r²SCAN+rVV10 gives a surface O atom (bonded to 4 La; 1.1 Å below the adsorbate-free surface's top heavy atom) beside reacted SiHCl3 (split into Cl2HSi (on La and O) and Cl (on La)) on clean hexagonal La2O3(0001) (adsorbate coverage of 0.83 per nm²) (remark: other products may be lower) a smallest bond length d(O–La) of 2.33 Å and a maximum bond distance r_max(O–La) of 2.48 Å.